AgY2 (Cmcm) was studied in r2SCAN, where its absorption cross section per particle volume (C_abs/V) for a small sphere immersed in water, 400 to 700 nm equals 25 μm²/μm³ and its absorption cross section per particle volume (C_abs/V) for a small sphere immersed in water, 700 to 1350 nm equals 7.5 μm²/μm³.
Mg8Ni4Y (I4/mmm) was studied in r2SCAN, where its absorption cross section per particle volume (C_abs/V) for a small sphere immersed in water, 400 to 700 nm equals 17 μm²/μm³ and its absorption cross section per particle volume (C_abs/V) for a small sphere immersed in water, 700 to 1350 nm equals 5.2 μm²/μm³.
Au3Ca2Y (Cmmm) was studied in r2SCAN, where its absorption cross section per particle volume (C_abs/V) for a small sphere immersed in water, 400 to 700 nm equals 37 μm²/μm³ and its absorption cross section per particle volume (C_abs/V) for a small sphere immersed in water, 700 to 1350 nm equals 4.6 μm²/μm³.
Within r2SCAN, CaIn4Pt (Cmcm) is found to have an absorption cross section per particle volume (C_abs/V) for a small sphere immersed in water, 400 to 700 nm of 15 μm²/μm³ and an absorption cross section per particle volume (C_abs/V) for a small sphere immersed in water, 700 to 1350 nm of 4.2 μm²/μm³.
Ag2AuSn (I-4m2) was studied in r2SCAN, where its absorption cross section per particle volume (C_abs/V) for a small sphere immersed in water, 400 to 700 nm equals 13 μm²/μm³ and its absorption cross section per particle volume (C_abs/V) for a small sphere immersed in water, 700 to 1350 nm equals 3.5 μm²/μm³.
In5Sn (C2/m) was studied in r2SCAN, where its absorption cross section per particle volume (C_abs/V) for a small sphere immersed in water, 400 to 700 nm equals 5.1 μm²/μm³ and its absorption cross section per particle volume (C_abs/V) for a small sphere immersed in water, 700 to 1350 nm equals 1.9 μm²/μm³.
Within r2SCAN, BaLi2Mg2Si2 (R-3m) is found to have an absorption cross section per particle volume (C_abs/V) for a small sphere immersed in water, 400 to 700 nm of 9.9 μm²/μm³ and an absorption cross section per particle volume (C_abs/V) for a small sphere immersed in water, 700 to 1350 nm of 2.9 μm²/μm³.
Within r2SCAN, Mg4NiPt3 (I4/mmm) is found to have an absorption cross section per particle volume (C_abs/V) for a small sphere immersed in water, 400 to 700 nm of 21 μm²/μm³ and an absorption cross section per particle volume (C_abs/V) for a small sphere immersed in water, 700 to 1350 nm of 4.1 μm²/μm³.